formula; case; theory; remark; result
amorphous InGaZnO4 (cooled at 3 K/ps); "O atom (neighbours Ga at 1.87 Å (which has 4 O), Zn at 2.09 Å (4 O), In at 2.15 Å (5 O), In at 2.27 Å (6 O); 2.25 Å from the defect) at an O vacancy (charge +2; the missing O was bonded to 2 In, 1 Ga and 1 Zn; nearest metals In at 2.0 Å, Zn at 2.1 Å, Ga at 2.3 Å, In at 2.8 Å and In at 2.8 Å)"; r2SCAN; "such values missed their lab check; a learned potential made the glass; includes a lasting rearrangement of the glass"; "C_Q(¹⁷O) 3.11 MHz; ηQ 0.65"
SiO2 (amorphous, surface OH: 4.1 nm⁻²); "band of the antisymmetric C-H stretch of CH3 bonded to N (the lower in wavenumber of 2 such; one mode per cell) at the reacting site after the step O-H* + SiMe3(NMe2) → O-SiMe2(NMe2)* + CH4, 1.5 nm² per periodic cell"; r2SCAN+rVV10; "one small patch, and a learned potential made the glass; noisy force constants; the product may have lower forms"; bond-projected interatomic force constant in Cartesian coordinates 29.2 eV/Å²